{"formula": "2H delafossite copper indium oxide", "case": "neutral copper monovacancy, supercell size: 32 atoms", "xc": "GGA-PBEsol", "mean outward shift of the defect site's first shell of neighbours [Å]": 0.079, "largest shift of a host atom [Å]": 0.167}
{"formula": "CuPt-ordered Ga2PAs", "sg": "R3m", "case": "neutral arsenic-on-gallium antisite defect (next to 3 As and 1 P), supercell size: 28 atoms", "xc": "GGA-PBE", "mean outward shift of the defect site's first shell of neighbours [Å]": 0.133, "largest shift of a host atom [Å]": 0.229}